First-principles data

With r2SCAN, we obtain for one lanthanum and one lutetium atom with their lattice sites swapped in LaLuO3 (lanthanum lutetium oxide) [Pnma, No. 62] (charge: 0) an energy to exchange two nearby atoms of 1.68 eV.
Calculations on C4H4O2N2 [P-1, No. 2] with r²SCAN+rVV10 yield a nearest neighbours (H–O) of 1.02 Å, a nearest neighbours (H–N) of 1.03 Å, a nearest neighbours (C–H) of 1.08 Å, a nearest neighbours (C–O) of 1.26 Å and a nearest neighbours (C–N) of 1.31 Å.
With HSE06, we obtain for Ho on K's site in K3(CO3)F [R-3c] (remark: further charges may be stable; 4f levels left out) a transition level above valence band (+2/0) of 4.33 eV and a transition level below conduction band (+2/0) of 1.54 eV.
With HSE06, we obtain for the Ca_Zr–Cl_O complex in monoclinic zirconia (remark: the host may rearrange around Ca_Zr(0)) a binding energy (positive if they attract) (between neutral defects) of 4.21 eV.
Calculations on interstitial S in KLaS2 [R-3m] with r²SCAN+rVV10 with HSE06 band edges yield a transition level above valence band (+2/0) of 0.71 eV, a transition level below conduction band (+2/0) of 2.78 eV, a transition level above valence band (0/-2) of 2.91 eV and a transition level below conduction band (0/-2) of 0.58 eV.
With r2SCAN, we obtain for Cr3NiO24S6 [R3, No. 146] a formation energy of -1.61 eV/atom.
Calculations on Y_i in M-yttrium tantalate with r²SCAN with HSE06 band edges yield a zero phonon line (hole capture at charge +2) of 3.71 eV, a relaxation energy (hole capture at charge +2) of 0.62 eV, a mean phonon energy (hole capture at charge +2) of 62 meV, a lower bound on the Huang Rhys factor (hole capture at charge +2) of 10.0, a classical barrier to nonradiative capture (hole capture at charge +2) of 3.86 eV and an emission peak if radiative (hole capture at charge +2) of 3.09 eV.
With r2SCAN, we obtain for the (001) surface of NiPt5 [P4/mmm] (ending in Pt over Pt, Pt and Ni) a work function of 5.77 eV.
With r²SCAN with HSE06 band edges, we obtain for F_O in 3R-copper indium oxide a transition level above valence band (+1/0) of 1.59 eV and a transition level below conduction band (+1/0) of 0.10 eV.
With r2SCAN, we obtain for the (010) Al2B2Ru3 surface [Cmmm, No. 65] (B-terminated, with Ru beneath) a surface energy of 2.08 J/m2.
Calculations on the (001) GePd5 surface [C2/m, No. 12] (terminated by a half layer of Pd, with Pd beneath) with r2SCAN yield a work function of 4.49 eV.
With r2SCAN, we obtain for a random substitutional alloy of V0.25Ga0.75N [P63mc, No. 186] a formation energy of -0.67 eV/atom.